- triclinic As4 O17 Sr10 [P1, no. 1]: HSE formation energy from the elements -2.4 eV atom⁻¹
- triclinic Ag1 Hf13 O42 Zn14 [P1, no. 1]: HSE formation energy from the elements -2.5 eV atom⁻¹
- rhombohedral La2 Rh1 [R-3m, no. 166]: r²SCAN formation energy from the elements -0.6 eV atom⁻¹
- trigonal Cu6 Pt1 Te6 [P-31m, no. 162]: r2SCAN+rVV10 formation energy from the elements 0.0 eV atom⁻¹
- tetragonal N4 Re1 Ti2 [P4/nmm, no. 129]: GGA-PBEsol formation energy from the elements -1.0 eV atom⁻¹
- tetragonal P3 Pt6 Rh2 [I41md, no. 109]: r²SCAN formation energy from the elements -0.5 eV atom⁻¹
- Sc2IrSbI2 [P3m1], no spin: r2SCAN+rVV10 formation energy from the elements -1.1 eV atom⁻¹
- SnS [Cc], no spin: r2SCAN+rVV10 formation energy from the elements -0.5 eV atom⁻¹; vs expt.: SnS (Pnma): formation enthalpy = -0.5275 eV/atom (298 K)
- orthorhombic Lu2 Pb1 S4 [Pnma, no. 62]: r²SCAN formation energy from the elements -1.8 eV atom⁻¹
- monoclinic Cu1 In1 Se2 Te2 Zn2 [C2, no. 5]: r2SCAN+rVV10 formation energy from the elements -0.5 eV atom⁻¹
- tetragonal Ba5 F2 Nb16 O23 [I4/mmm, no. 139]: r²SCAN formation energy from the elements -2.7 eV atom⁻¹
- tetragonal Mg1 Se3 Ta6 [I4/mmm, no. 139]: r2SCAN+rVV10 formation energy from the elements -0.5 eV atom⁻¹